## LaCu2As2O4Te2 in C2/m
r2SCAN results
number of electrons in occupied 4s states per As atom: 1.4
occupied As 4s band center relative to the Fermi level: -8.52 eV
number of electrons in occupied 4p states per As atom: 1.9
occupied As 4p band center relative to the Fermi level: -4.78 eV
number of electrons in occupied 2p states per O atom: 4.8
occupied O 2p band center relative to the Fermi level: -4.03 eV

## MoRu₆Al₅ in Immm
r2SCAN results
principal EFG component Vzz at the Mo site: -0.57 ×10²¹ V/m²
η of the EFG at Mo: 0.27
Mo quadrupolar coupling constant CQ (absolute value): 0.302 MHz
highest nuclear quadrupole resonance frequency of molybdenum: 0.089 MHz

## Rb2K3NaBr6 in C2/m
r2SCAN+rVV10 shifted to the HSE06 gap results
static refractive index n(0): 1.62
high-frequency dielectric constant ε∞: 2.62
real refractive index (589 nm): 1.64
static electronic birefringence: 0.001
Δn at 589 nm: 0.001
Abbe coefficient: 38

## Sr₂MgNbO₆ in Fm3̄m
r2SCAN results
interband imaginary permittivity ε″ at 0.5 eV: 7.0
interband imaginary permittivity ε″ at 0.75 eV: 4.0
interband imaginary permittivity ε″ at 1 eV: 1.2
interband imaginary permittivity ε″ at 1.25 eV: 0.48
interband imaginary permittivity ε″ at 1.5 eV: 0.44
interband imaginary permittivity ε″ at 2 eV: 0.09